When an O atom (bonded to 2 In and 2 Ga; 2.64 Å from the defect) at an O vacancy (charge +2; the missing O was bonded to 4 In; nearest metals In at 2.0 Å, In at 2.3 Å, In at 2.3 Å, In at 2.4 Å and Ga at 3.8 Å) in amorphous In-Ga-Zn oxide (In:Ga:Zn = 2:3:1) is calculated with HSE06 on r²SCAN geometries (remark: such values missed their lab check; a learned potential made the glass; includes a lasting rearrangement of the glass), the quadrupole coupling C_Q of ¹⁷O is 3.47 MHz. When an O atom (bonded to 3 Ga; 4.00 Å from the defect) at an O vacancy holding one H (charge +1; as H on metal; the missing O was bonded to 3 Ga; nearest metals Ga at 1.8 Å, Ga at 1.9 Å, Ga at 2.8 Å, Ga at 3.5 Å and Ga at 3.7 Å) in amorphous gallium zinc oxide with an atomic Ga:Zn ratio of 2:1 is calculated with LAK on r²SCAN geometries (remark: such values missed their lab check; a learned potential made the glass; includes a lasting rearrangement of the glass), the quadrupole coupling C_Q of ¹⁷O is 5.25 MHz. We ran HSE06 on r²SCAN geometries on an O atom (bonded to 2 In and 1 Ga at 1.80 to 2.18 Å) in amorphous indium gallium oxide with an atomic In:Ga ratio of 1:1 (pristine, quenched model 5) (remark: such values missed their lab check; a learned potential made the glass) and found that its quadrupole coupling C_Q of ¹⁷O is 4.70 MHz. We ran LAK on r²SCAN geometries on an O atom (of a hydroxyl; neighbours In at 2.13 Å (which has 6 O), In at 2.29 Å (5 O), In at 2.36 Å (6 O); H at 0.968 Å; 0.97 Å from the defect) at interstitial H (charge +1; as a hydroxyl; nearest metals In at 2.5 Å, In at 2.6 Å, In at 2.7 Å, In at 2.8 Å and In at 3.2 Å) in amorphous indium zinc oxide with an atomic In:Zn ratio of 5:1 (remark: such values missed their lab check; a learned potential made the glass) and found that its quadrupole coupling C_Q of ¹⁷O is -6.76 MHz and its field-gradient asymmetry η is 0.54. We ran HSE06 on r²SCAN geometries on an O atom (bonded to 3 Ga; 2.99 Å from the defect) (the higher in coupling of 2 such) at interstitial H (charge -1; as H on metal; nearest metals Ga at 1.6 Å, Zn at 1.9 Å, Ga at 3.0 Å, Ga at 3.2 Å and Ga at 3.2 Å) in amorphous gallium zinc oxide with an atomic Ga:Zn ratio of 5:1 (remark: such values missed their lab check; a learned potential made the glass; usually not the lowest form at this charge) and found that its quadrupole coupling C_Q of ¹⁷O is 4.70 MHz. When an O atom (bonded to 3 In and 1 Zn at 2.09 to 2.18 Å) in a-In–Ga–Zn–O with cation ratio In:Ga:Zn = 3:2:1 (pristine, quenched model 8) is calculated with HSE06 on r²SCAN geometries (remark: such values missed their lab check; a learned potential made the glass), the quadrupole coupling C_Q of ¹⁷O is 2.62 MHz. When an O atom (bonded to 4 In; 2.99 Å from the defect) at an O vacancy (charge +2; the missing O was bonded to 4 In; nearest metals In at 2.1 Å, In at 2.3 Å, In at 2.6 Å, In at 2.7 Å and In at 3.3 Å) in amorphous In2O3 is calculated with HSE06 on r²SCAN geometries (remark: such values missed their lab check; a learned potential made the glass), the quadrupole coupling C_Q of ¹⁷O is -2.73 MHz. We ran HSE06 on r²SCAN geometries on an O atom (bonded to 1 In and 2 Ga; 3.46 Å from the defect) at interstitial H (charge -1; as H on metal; nearest metals Ga at 1.6 Å, Ga at 2.9 Å, In at 3.4 Å, In at 3.4 Å and Ga at 3.5 Å) in amorphous indium gallium oxide with an atomic In:Ga ratio of 1:5 (remark: such values missed their lab check; a learned potential made the glass; usually not the lowest form at this charge) and found that its quadrupole coupling C_Q of ¹⁷O is 5.50 MHz. When an O atom (bonded to 2 Ga and 1 Zn; 3.23 Å from the defect) at interstitial H (charge +1; as a hydroxyl; nearest metals Zn at 2.5 Å, Ga at 2.5 Å, Ga at 2.6 Å, Zn at 2.6 Å and Ga at 2.7 Å) in amorphous In-Ga-Zn oxide (In:Ga:Zn = 1:4:1) is calculated with LAK on r²SCAN geometries (remark: such values missed their lab check; a learned potential made the glass), the quadrupole coupling C_Q of ¹⁷O is -3.36 MHz. We ran HSE06 on r²SCAN geometries on an O atom (bonded to 3 In and 1 Zn; 2.67 Å from the defect) at an O vacancy with one H 2.0 Å away (charge -1; as H on metal; the missing O was bonded to 1 In and 3 Zn; the metals nearest to the vacant site are In at 1.6 Å, Zn at 1.9 Å, Zn at 2.1 Å, Zn at 2.6 Å and Zn at 3.3 Å) in amorphous indium zinc oxide with an atomic In:Zn ratio of 1:1 (remark: such values missed their lab check; a learned potential made the glass; it may ionize in a larger cell; metals trap two of the electrons, and in HSE06 such forms are almost never as stable as charge +1) and found that its quadrupole coupling C_Q of ¹⁷O is -3.08 MHz. We ran r2SCAN meta-GGA on an O atom (bonded to 3 In and 1 Zn; 3.57 Å from the defect) (the lower in coupling of 2 such) at an O vacancy (charge +2; the missing O was bonded to 3 In; nearest metals In at 2.0 Å, In at 2.5 Å, In at 3.4 Å, In at 3.5 Å and In at 3.7 Å) in amorphous indium zinc oxide with an atomic In:Zn ratio of 2:1 (remark: such values missed their lab check; a learned potential made the glass) and found that its quadrupole coupling C_Q of ¹⁷O is 2.54 MHz and its field-gradient asymmetry η is 0.74. When an O atom (bonded to 1 In and 3 Zn; 3.04 Å from the defect) at interstitial H (charge -1; as a hydroxyl; nearest metals Zn at 2.4 Å, Zn at 2.4 Å, Zn at 2.5 Å, Zn at 2.6 Å and Zn at 2.6 Å) in amorphous indium zinc oxide with an atomic In:Zn ratio of 1:5 is calculated with LAK on r²SCAN geometries (remark: such values missed their lab check; a learned potential made the glass; it may ionize in a larger cell; metals trap two of the electrons, and in HSE06 such forms are almost never as stable as charge +1; includes a lasting rearrangement of the glass), the quadrupole coupling C_Q of ¹⁷O is 2.05 MHz. We ran LAK on r²SCAN geometries on an O atom (bonded to 2 In and 1 Ga; 3.16 Å from the defect) at an O vacancy (charge 0; the missing O was bonded to 1 In and 2 Ga; nearest metals Ga at 1.7 Å, Ga at 2.0 Å, In at 2.4 Å, In at 2.9 Å and Ga at 3.7 Å) in amorphous indium gallium oxide with an atomic In:Ga ratio of 2:1 (remark: such values missed their lab check; a learned potential made the glass; it may ionize in a larger cell) and found that its quadrupole coupling C_Q of ¹⁷O is 3.70 MHz. When an O atom (bonded to 2 Ga and 1 Zn; 3.76 Å from the defect) at interstitial H (charge +1; as a hydroxyl; nearest metals Zn at 2.4 Å, Ga at 2.4 Å, In at 2.6 Å, In at 2.6 Å and In at 2.7 Å) in a-In–Ga–Zn–O with cation ratio In:Ga:Zn = 1:2:1 is calculated with r2SCAN meta-GGA (remark: such values missed their lab check; a learned potential made the glass), the quadrupole coupling C_Q of ¹⁷O is 6.41 MHz and the field-gradient asymmetry η is 0.43. When an O atom (bonded to 2 Ga and 1 Zn at 1.87 to 1.94 Å) in amorphous gallium zinc oxide with an atomic Ga:Zn ratio of 1:1 (pristine, quenched model 7) is calculated with r2SCAN meta-GGA (remark: such values missed their lab check; a learned potential made the glass), the quadrupole coupling C_Q of ¹⁷O is -3.49 MHz and the field-gradient asymmetry η is 0.78. We ran LAK on r²SCAN geometries on an O atom (bonded to 2 In and 1 Zn; 2.58 Å from the defect) at interstitial H (charge -1; as H on metal; nearest metals Zn at 1.7 Å, Zn at 2.0 Å, In at 2.0 Å, In at 2.8 Å and Zn at 3.3 Å) in amorphous In-Zn oxide (In:Zn = 1:2) (remark: such values missed their lab check; a learned potential made the glass; it may ionize in a larger cell; usually not the lowest form at this charge) and found that its quadrupole coupling C_Q of ¹⁷O is 3.66 MHz. We ran HSE06 on r²SCAN geometries on an O atom (bonded to 2 Ga and 1 Zn at 1.86 to 2.04 Å) in amorphous gallium zinc oxide with an atomic Ga:Zn ratio of 1:5 (pristine, quenched model 6) (remark: such values missed their lab check; a learned potential made the glass) and found that its quadrupole coupling C_Q of ¹⁷O is 4.42 MHz. We ran HSE06 on r²SCAN geometries on an O atom (bonded to 2 In and 2 Ga at 1.85 to 2.34 Å) in amorphous In-Ga oxide (In:Ga = 1:2) (defect-free, quenched sample 6) (remark: such values missed their lab check; a learned potential made the glass) and found that its quadrupole coupling C_Q of ¹⁷O is 3.20 MHz. We ran HSE06 on r²SCAN geometries on an O atom (bonded to 3 Ga; 2.74 Å from the defect) at an O vacancy (charge +2; the missing O was bonded to 3 Ga; nearest metals Ga at 1.8 Å, Ga at 2.5 Å, Ga at 2.5 Å, Ga at 2.5 Å and Ga at 3.1 Å) in amorphous Ga2O3 (remark: such values missed their lab check; a learned potential made the glass; includes a lasting rearrangement of the glass) and found that its quadrupole coupling C_Q of ¹⁷O is 6.17 MHz.